Relaxed structures from a DFT study of the reaction O-H* + TiI4 → O-TiI3* + HI (first ligand exchange) on hydroxylated α-Al2O3(0001), with 15.3 bridging OH per nm²

They can include metastable forms, forms that only their symmetry keeps from distorting, and reference structures, such as a clean host or a free molecule. Many lattices were held, and may come from another functional. Learned potentials proposed many of the starting structures, and made any amorphous part.

A slab (49 Al, 20 H, 3 I, 84 O and 1 Ti atoms), relaxed in r2SCAN+rVV10 with the first 35 atoms held:
157
Lattice="12.5758 0 0 -6.2879 10.891 0 0 0 25" pbc="T T F"
Al 0.001 0 6
Al 8.085 1.556 6
Al 3.594 3.112 6
Al -0.897 4.668 6
Al 7.187 6.224 6
Al 2.696 7.78 6
Al -1.796 9.335 6
O 11.002 0.59 6.137
O 1.299 1.069 6.137
O 3.871 1.453 6.137
O 6.511 2.146 6.137
O 9.383 2.625 6.137
O -0.621 3.009 6.137
O 2.019 3.702 6.137
O 4.892 4.181 6.137
O 7.464 4.565 6.137
O -2.472 5.258 6.137
O 0.401 5.737 6.137
O 2.972 6.121 6.137
O 5.612 6.814 6.137
O -4.091 7.293 6.137
O -1.519 7.677 6.137
O 1.121 8.369 6.137
O 3.994 8.848 6.137
O 6.565 9.233 6.137
O -3.37 9.925 6.137
O -0.498 10.404 6.137
O 2.074 10.789 6.137
Al 5.391 1.038 7.002
Al 0.899 2.594 7.002
Al 8.984 4.149 7.002
Al 4.492 5.705 7.002
Al 0.001 7.261 7.002
Al -4.49 8.817 7.002
Al 3.594 10.373 7.002
Al 2.695 0.516 7.279
Al 10.779 2.073 7.279
Al 6.292 3.63 7.279
Al 1.796 5.188 7.274
Al -2.696 6.744 7.278
Al 5.392 8.299 7.279
Al 0.899 9.857 7.279
O 4.278 0.07 8.279
O 6.788 0.562 8.279
O 9.599 0.933 8.278
O -0.215 1.622 8.281
O 2.296 2.117 8.275
O 5.111 2.491 8.277
O 7.871 3.178 8.283
O 10.383 3.666 8.277
O 0.614 4.044 8.279
O 3.376 4.733 8.279
O 5.888 5.222 8.278
O 8.701 5.596 8.278
O -1.115 6.291 8.276
O 1.397 6.784 8.279
O 4.207 7.153 8.273
O 6.974 7.844 8.275
O -3.092 8.339 8.273
O -0.284 8.713 8.278
O 2.476 9.405 8.277
O 4.991 9.894 8.275
O -4.773 10.266 8.274
Al 3.602 3.106 9.134
Al -0.908 4.665 9.14
Al 2.697 7.788 9.146
Al 8.089 1.556 9.159
Al 7.191 6.223 9.152
Al -1.801 9.338 9.154
Al 6.291 10.883 9.154
Al 5.396 1.036 9.614
Al 0.893 2.573 9.602
Al 8.976 4.148 9.617
Al 4.505 5.709 9.6
Al -0.014 7.283 9.599
Al -4.49 8.814 9.61
Al 3.594 10.379 9.612
O 0.205 5.632 10.442
O 2.97 6.343 10.445
O 5.806 6.707 10.442
O 3.808 8.738 10.449
O 8.363 0.13 10.46
O 11.19 0.478 10.463
O 1.116 0.95 10.453
O 3.865 1.678 10.451
O 6.692 2.042 10.473
O 9.206 2.523 10.475
O -0.601 3.233 10.48
O 2.195 3.598 10.457
O 4.683 4.08 10.479
O 7.456 4.788 10.467
O -2.281 5.136 10.464
O 8.306 7.181 10.46
O -1.527 7.901 10.454
O 1.308 8.251 10.473
O 6.566 9.451 10.457
O -3.18 9.808 10.46
O -0.676 10.294 10.462
Al 1.782 5.209 11.237
Al 2.699 0.498 11.396
Al 10.79 2.062 11.409
Al 6.287 3.633 11.419
Al -2.697 6.737 11.391
Al 5.398 8.292 11.393
Al 0.912 9.869 11.397
Al 12.558 0.001 11.724
Al 8.07 1.589 11.733
Al 3.572 3.103 11.69
Al -0.897 4.657 11.713
Al 7.16 6.242 11.716
Al 2.704 7.821 11.724
Al -1.795 9.341 11.724
O 2.415 2.013 12.538
O -1.278 6.218 12.511
O 4.225 7.31 12.509
O 6.933 0.457 12.599
O 9.608 1.111 12.574
O -0.416 1.52 12.619
O 5.082 2.689 12.583
O 7.648 3.103 12.631
O -1.983 3.545 12.64
O 3.117 4.685 12.629
O 5.995 5.133 12.567
O 8.693 5.768 12.582
O 1.573 6.658 12.639
H 0.669 7.046 12.643
O 6.768 7.762 12.61
O -2.936 8.22 12.599
H 7.511 8.388 12.645
O -0.242 8.873 12.562
O 2.278 9.329 12.61
O 5.127 9.77 12.582
O -4.764 10.434 12.569
O -2.219 10.864 12.612
H 4.816 0.594 12.668
H 0.365 2.093 12.689
H 8.375 3.745 12.693
O 0.671 4.359 12.692
H 3.895 5.289 12.691
H 3.038 9.935 12.666
H 7.269 0.192 13.46
H 9.776 1.337 13.49
H 2.596 1.838 13.469
H 5.237 2.876 13.511
H -1.588 3.26 13.472
H 6.172 4.974 13.499
H 8.763 6.053 13.495
H -1.352 6.232 13.474
H 4.363 7.333 13.466
H -2.652 8.058 13.503
H -0.099 9.067 13.492
H 5.41 9.493 13.458
H -4.608 10.674 13.486
Ti 1.629 4.998 14.075
I 3.805 5.982 15.559
I -0.114 6.436 15.598
I 1.468 2.845 15.654

A slab (49 Al, 20 H, 3 I, 84 O and 1 Ti atoms), relaxed in r2SCAN+rVV10 with the first 35 atoms held:
157
Lattice="12.5758 0 0 -6.2879 10.891 0 0 0 25" pbc="T T F"
Al 0.001 0 6
Al 8.085 1.556 6
Al 3.594 3.112 6
Al -0.897 4.668 6
Al 7.187 6.224 6
Al 2.696 7.78 6
Al -1.796 9.335 6
O 11.002 0.59 6.137
O 1.299 1.069 6.137
O 3.871 1.453 6.137
O 6.511 2.146 6.137
O 9.383 2.625 6.137
O -0.621 3.009 6.137
O 2.019 3.702 6.137
O 4.892 4.181 6.137
O 7.464 4.565 6.137
O -2.472 5.258 6.137
O 0.401 5.737 6.137
O 2.972 6.121 6.137
O 5.612 6.814 6.137
O -4.091 7.293 6.137
O -1.519 7.677 6.137
O 1.121 8.369 6.137
O 3.994 8.848 6.137
O 6.565 9.233 6.137
O -3.37 9.925 6.137
O -0.498 10.404 6.137
O 2.074 10.788 6.137
Al 5.39 1.038 7.002
Al 0.899 2.594 7.002
Al 8.984 4.149 7.002
Al 4.492 5.705 7.002
Al 0.001 7.261 7.002
Al -4.49 8.817 7.002
Al 3.594 10.373 7.002
Al 2.696 0.519 7.279
Al 10.779 2.075 7.279
Al 6.291 3.629 7.278
Al 1.796 5.187 7.276
Al -2.694 6.742 7.278
Al 5.391 8.299 7.279
Al 0.897 9.856 7.279
O 4.276 0.066 8.28
O 6.787 0.558 8.274
O 9.599 0.931 8.275
O -0.213 1.623 8.276
O 2.296 2.118 8.278
O 5.106 2.488 8.275
O 7.868 3.178 8.277
O 10.379 3.671 8.271
O 0.618 4.046 8.279
O 3.375 4.739 8.283
O 5.886 5.228 8.276
O 8.701 5.6 8.272
O -1.112 6.29 8.276
O 1.402 6.781 8.277
O 4.203 7.154 8.28
O 6.97 7.845 8.277
O -3.093 8.338 8.275
O -0.282 8.71 8.279
O 2.482 9.401 8.285
O 4.99 9.891 8.281
O -4.772 10.268 8.274
Al 0.005 0.003 9.147
Al 3.599 3.109 9.146
Al -0.904 4.664 9.145
Al 7.192 6.221 9.145
Al 2.692 7.779 9.144
Al 8.085 1.555 9.154
Al -1.798 9.335 9.157
Al 5.388 1.033 9.61
Al 0.895 2.594 9.61
Al 8.978 4.149 9.612
Al 4.494 5.701 9.599
Al -0.013 7.268 9.604
Al -4.483 8.816 9.605
Al 3.592 10.38 9.612
O -0.627 3.235 10.444
O 7.451 4.791 10.446
O 6.573 9.466 10.448
O 8.357 0.125 10.451
O 11.189 0.478 10.462
O 1.116 0.967 10.464
O 3.862 1.67 10.461
O 6.691 2.032 10.458
O 9.198 2.519 10.461
O 2.218 3.598 10.469
O 4.692 4.067 10.458
O -2.285 5.147 10.457
O 0.221 5.647 10.453
O 2.983 6.35 10.494
O 5.779 6.716 10.454
O 8.293 7.182 10.458
O -1.527 7.899 10.459
O 1.309 8.246 10.464
O 3.822 8.729 10.481
O -3.185 9.809 10.465
O -0.687 10.291 10.461
Al 1.788 5.191 11.341
Al 5.43 8.312 11.344
Al 2.696 0.504 11.4
Al 10.78 2.079 11.398
Al 6.29 3.616 11.395
Al -2.698 6.734 11.399
Al 0.891 9.865 11.383
Al 12.553 0.027 11.717
Al 8.062 1.581 11.727
Al 3.573 3.091 11.711
Al -0.91 4.687 11.711
Al 7.162 6.233 11.708
Al 2.668 7.821 11.709
Al -1.814 9.344 11.732
O 0.665 4.224 12.491
H 4.213 5.09 12.494
O 5.969 5.129 12.501
O 6.919 0.449 12.585
O 9.604 1.1 12.562
O -0.427 1.537 12.62
O 2.438 2.009 12.612
O 5.101 2.672 12.576
O 7.65 3.103 12.605
O -2.028 3.561 12.597
O 3.293 4.723 12.635
O 8.689 5.76 12.556
O -1.324 6.201 12.61
O 6.731 7.75 12.596
O -2.954 8.216 12.598
O -0.263 8.853 12.556
O 2.258 9.343 12.564
O 5.138 9.755 12.585
H 2.991 9.978 12.645
O -4.777 10.433 12.565
O -2.224 10.868 12.62
H 4.815 0.595 12.669
H 0.33 2.146 12.661
H 8.384 3.738 12.661
O 1.689 6.614 12.737
H -0.607 6.852 12.679
H 7.48 8.37 12.66
O 4.122 7.324 12.782
H 0.729 4.382 13.447
H 7.23 0.2 13.46
H 9.771 1.311 13.482
H 2.787 1.768 13.476
H 5.242 2.943 13.492
H -1.696 3.324 13.468
H 6.065 4.992 13.46
H 8.83 5.934 13.488
H -2.629 7.953 13.464
H 4.352 7.959 13.476
H -0.056 9.035 13.476
H 5.503 9.548 13.452
H -4.607 10.663 13.48
Ti 2.755 6.154 14.122
I 4.854 4.897 15.569
I 0.95 4.987 15.718
I 2.923 8.326 15.697
